Simulation summary

## amorphous InGaZnO4 of low density (5.53 g/cm³), O atom (neighbours Ga at 1.90 Å (which has 4 O), Zn at 1.96 Å (5 O), In at 2.07 Å (4 O); 2.66 Å from the defect) at an O vacancy (charge 0; the missing O was bonded to 4 In; nearest metals In at 2.0 Å, In at 2.1 Å, In at 2.5 Å, In at 2.5 Å and Ga at 3.5 Å)
LAK on r²SCAN geometries results
remark: such values missed their lab check; a learned potential made the glass
¹⁷O quadrupole coupling constant (C_Q): 3.88 MHz
EFG asymmetry parameter η: 0.50

## amorphous In2O3, O atom (bonded to 5 In at 2.10 to 2.64 Å), defect-free, quenched sample 2
LAK on r²SCAN geometries results
remark: such values missed their lab check; a learned potential made the glass
¹⁷O quadrupole coupling constant (C_Q): 1.69 MHz

## amorphous oxide with a metal composition of In:Ga:Zn = 5:1:6, O atom (bonded to 4 In at 2.07 to 2.32 Å), defect-free, melt-quenched sample 3
r²SCAN with semicore states results
remark: such values missed their lab check; a learned potential made the glass; the sign means little, as η is near 1
¹⁷O quadrupole coupling constant (C_Q): -1.66 MHz

## non-crystalline Ga-Zn oxide of metal composition Ga:Zn = 1:2, O atom (bonded to 1 Ga and 2 Zn at 1.83 to 1.93 Å), defect-free, melt-quenched sample 1
r²SCAN results
remark: such values missed their lab check; a learned potential made the glass
¹⁷O quadrupole coupling constant (C_Q): 4.77 MHz
EFG asymmetry parameter η: 0.51

## amorphous oxide with a metal composition of In:Ga:Zn = 5:1:3, O atom (bonded to 4 In at 2.16 to 2.30 Å), defect-free, melt-quenched sample 2
r²SCAN with semicore states results
remark: such values missed their lab check; a learned potential made the glass; the sign means little, as η is near 1
¹⁷O quadrupole coupling constant (C_Q): -1.59 MHz

## amorphous oxide with a metal composition of In:Ga:Zn = 2:2:1, O atom (bonded to 1 In and 2 Ga at 1.83 to 2.17 Å), defect-free, melt-quenched sample 8
r²SCAN results
remark: such values missed their lab check; a learned potential made the glass
¹⁷O quadrupole coupling constant (C_Q): 5.27 MHz
EFG asymmetry parameter η: 0.25

## amorphous form of Ga2O3, O atom (bonded to 3 Ga; 3.76 Å from the defect) at interstitial H (charge -1; as a hydroxyl; nearest metals Ga at 2.5 Å, Ga at 2.5 Å, Ga at 2.8 Å, Ga at 3.0 Å and Ga at 3.0 Å)
r²SCAN results
remark: such values missed their lab check; a learned potential made the glass; metals trap two of the electrons, and in HSE06 such forms are almost never as stable as charge +1; includes a lasting rearrangement of the glass
¹⁷O quadrupole coupling constant (C_Q): 2.97 MHz
EFG asymmetry parameter η: 0.69

## amorphous oxide with a metal composition of In:Ga:Zn = 3:1:1, O atom (bonded to 3 In and 1 Zn at 2.08 to 2.31 Å), defect-free, melt-quenched sample 4
HSE06 on r²SCAN geometries results
remark: such values missed their lab check; a learned potential made the glass
¹⁷O quadrupole coupling constant (C_Q): 2.92 MHz

## amorphous In-Ga-Zn oxide (In:Ga:Zn = 2:1:1), O atom (bonded to 2 In and 2 Zn; 3.89 Å from the defect) at interstitial H (charge +1; as a hydroxyl; nearest metals Zn at 2.5 Å, Ga at 2.5 Å, In at 2.6 Å, Ga at 2.7 Å and In at 2.8 Å)
HSE06 on r²SCAN geometries results
remark: such values missed their lab check; a learned potential made the glass
¹⁷O quadrupole coupling constant (C_Q): 2.09 MHz

## amorphous In-Ga-Zn oxide (In:Ga:Zn = 3:1:2), O atom (bonded to 2 In, 1 Ga and 1 Zn at 1.93 to 2.31 Å), defect-free, quenched sample 1
HSE06 on r²SCAN geometries results
remark: such values missed their lab check; a learned potential made the glass; the sign means little, as η is near 1
¹⁷O quadrupole coupling constant (C_Q): 4.68 MHz

## amorphous In-Ga oxide (In:Ga = 1:1), O atom (bonded to 2 In and 1 Ga; 3.44 Å from the defect) at interstitial H (charge +1; as a hydroxyl; nearest metals In at 2.7 Å, In at 2.7 Å, Ga at 2.8 Å, In at 2.8 Å and In at 2.9 Å)
HSE06 on r²SCAN geometries results
remark: such values missed their lab check; a learned potential made the glass; includes a lasting rearrangement of the glass
¹⁷O quadrupole coupling constant (C_Q): 5.09 MHz

## amorphous oxide with a metal composition of In:Ga:Zn = 1:1:2, O atom (bonded to 4 Zn; 3.57 Å from the defect) at an O vacancy holding one H (charge -1; as H on metal; the missing O was bonded to 2 In and 2 Zn; nearest metals In at 1.7 Å, Zn at 1.9 Å, Zn at 2.0 Å, Zn at 2.6 Å and Zn at 3.3 Å)
HSE06 on r²SCAN geometries results
remark: such values missed their lab check; a learned potential made the glass; it may ionize in a larger cell; metals trap two of the electrons, and in HSE06 such forms are almost never as stable as charge +1; includes a lasting rearrangement of the glass
¹⁷O quadrupole coupling constant (C_Q): 3.70 MHz

## amorphous In-Ga oxide (In:Ga = 2:1), O atom (bonded to 3 In and 1 Ga at 1.82 to 2.39 Å), defect-free, quenched sample 2
r²SCAN results
remark: such values missed their lab check; a learned potential made the glass
¹⁷O quadrupole coupling constant (C_Q): -2.27 MHz
EFG asymmetry parameter η: 0.76

## amorphous oxide with a metal composition of In:Ga:Zn = 10:1:1, O atom (bonded to 2 In, 1 Ga and 1 Zn; 3.04 Å from the defect) at interstitial H (charge +1; as a hydroxyl; nearest metals Zn at 2.2 Å, In at 2.5 Å, In at 2.6 Å, In at 2.7 Å and In at 2.9 Å)
HSE06 on r²SCAN geometries results
remark: such values missed their lab check; a learned potential made the glass
¹⁷O quadrupole coupling constant (C_Q): -2.56 MHz

## non-crystalline In-Ga oxide of metal composition In:Ga = 3:1, O atom (bonded to 3 In and 1 Ga; 2.75 Å from the defect) at an O vacancy holding one H (charge -1; as H on metal; the missing O was bonded to 3 In and 1 Ga; nearest metals Ga at 1.3 Å, In at 1.7 Å, In at 2.6 Å, In at 2.6 Å and In at 3.7 Å)
HSE06 on r²SCAN geometries results
remark: such values missed their lab check; a learned potential made the glass; metals trap two of the electrons, and in HSE06 such forms are almost never as stable as charge +1
¹⁷O quadrupole coupling constant (C_Q): 3.51 MHz

## amorphous oxide with a metal composition of In:Ga:Zn = 1:1:4, O atom (bonded to 1 In, 1 Ga and 1 Zn; 3.45 Å from the defect) at an O vacancy (charge +2; the missing O was bonded to 1 In and 3 Zn; nearest metals Zn at 2.0 Å, Zn at 2.3 Å, In at 2.4 Å, Zn at 2.6 Å and Zn at 3.3 Å)
LAK on r²SCAN geometries results
remark: such values missed their lab check; a learned potential made the glass
¹⁷O quadrupole coupling constant (C_Q): 4.42 MHz

## amorphous oxide with a metal composition of In:Ga:Zn = 1:3:6, O atom (bonded to 1 In, 1 Ga and 1 Zn at 1.80 to 2.06 Å), defect-free, melt-quenched sample 3
r²SCAN results
remark: such values missed their lab check; a learned potential made the glass
¹⁷O quadrupole coupling constant (C_Q): 4.39 MHz
EFG asymmetry parameter η: 0.34

## non-crystalline In-Zn oxide of metal composition In:Zn = 1:1, O atom (bonded to 1 In and 3 Zn; 3.87 Å from the defect) at interstitial H (charge -1; as a hydroxyl; nearest metals In at 2.6 Å, In at 2.6 Å, Zn at 2.7 Å, In at 2.7 Å and Zn at 2.7 Å)
LAK on r²SCAN geometries results
remark: such values missed their lab check; a learned potential made the glass; the structure isn't a minimum in HSE06; it may ionize in a larger cell; metals trap two of the electrons, and in HSE06 such forms are almost never as stable as charge +1; includes a lasting rearrangement of the glass
¹⁷O quadrupole coupling constant (C_Q): -1.99 MHz

## amorphous oxide with a metal composition of In:Ga:Zn = 4:2:3, O atom (bonded to 3 In and 1 Zn; 3.74 Å from the defect) at interstitial H (charge +1; as a hydroxyl; nearest metals Zn at 2.3 Å, In at 2.6 Å, In at 2.6 Å, Zn at 2.6 Å and In at 3.0 Å)
LAK on r²SCAN geometries results
remark: such values missed their lab check; a learned potential made the glass; the structure isn't a minimum in HSE06; includes a lasting rearrangement of the glass
¹⁷O quadrupole coupling constant (C_Q): 2.13 MHz

## non-crystalline Ga-Zn oxide of metal composition Ga:Zn = 1:5, O atom (bonded to 4 Zn; 2.91 Å from the defect) at an O vacancy holding one H (charge +1; as H on metal; the missing O was bonded to 4 Zn; nearest metals Zn at 1.8 Å, Zn at 1.9 Å, Zn at 1.9 Å, Zn at 2.7 Å and Ga at 3.8 Å)
r²SCAN results
remark: such values missed their lab check; a learned potential made the glass
¹⁷O quadrupole coupling constant (C_Q): -1.98 MHz
EFG asymmetry parameter η: 0.82

## non-crystalline In-Zn oxide of metal composition In:Zn = 1:2, O atom (bonded to 4 Zn; 2.90 Å from the defect) at an O vacancy (charge 0; the missing O was bonded to 1 In and 3 Zn; nearest metals In at 1.9 Å, Zn at 2.0 Å, Zn at 2.5 Å, Zn at 2.6 Å and Zn at 3.3 Å)
HSE06 on r²SCAN geometries results
remark: such values missed their lab check; a learned potential made the glass; the structure isn't a minimum in HSE06; includes a lasting rearrangement of the glass; the sign means little, as η is near 1
¹⁷O quadrupole coupling constant (C_Q): 2.17 MHz

## amorphous oxide with a metal composition of In:Ga:Zn = 3:2:1, O atom (bonded to 1 In, 1 Ga and 1 Zn; 2.28 Å from the defect) at interstitial H (charge -1; as a hydroxyl; nearest metals Zn at 2.6 Å, Ga at 2.6 Å, In at 2.8 Å, Ga at 2.9 Å and Zn at 3.3 Å)
HSE06 on r²SCAN geometries results
remark: such values missed their lab check; a learned potential made the glass; metals trap two of the electrons, and in HSE06 such forms are almost never as stable as charge +1; includes a lasting rearrangement of the glass
¹⁷O quadrupole coupling constant (C_Q): -3.46 MHz

## non-crystalline Ga-Zn oxide of metal composition Ga:Zn = 5:1, O atom (bonded to 3 Ga; 2.89 Å from the defect) at an O vacancy holding one H (charge -1; as H on metal; the missing O was bonded to 3 Ga; nearest metals Ga at 1.5 Å, Ga at 1.7 Å, Ga at 1.9 Å, Ga at 3.3 Å and Ga at 3.5 Å)
r²SCAN results
remark: such values missed their lab check; a learned potential made the glass; metals trap two of the electrons, and in HSE06 such forms are almost never as stable as charge +1
¹⁷O quadrupole coupling constant (C_Q): 4.83 MHz
EFG asymmetry parameter η: 0.47

## non-crystalline In-Zn oxide of metal composition In:Zn = 1:3, O atom (bonded to 1 In and 3 Zn; 2.74 Å from the defect) at an O vacancy holding two H (charge 0; as two H on metals; the missing O was bonded to 1 In and 3 Zn; nearest metals Zn at 1.9 Å, Zn at 2.1 Å, Zn at 2.2 Å, In at 2.3 Å and Zn at 3.0 Å)
r²SCAN results
remark: such values missed their lab check; a learned potential made the glass
¹⁷O quadrupole coupling constant (C_Q): -2.03 MHz
EFG asymmetry parameter η: 0.79